DFT results

Q: What does DFT-HSE06 give for B2PAs (I-42d)?
A: The lattice constant a is 4.647 Å, the lattice constant c is 9.280 Å, the density is 4.227 g/cm³, the mean distance to the nearest neighbour is 1.988 Å and the shortest distance between two atoms is 1.963 Å.

Q: What does OFR2 give for the Ba_La defect (next to 10 Mg and 3 Pd) in intermetallic Mg4La2PtPd (Amm2) (1-in-6 replacement) (remark: doubtful: it includes the strain energy of another functional's geometry)?
A: The substitution energy is 0.65 eV.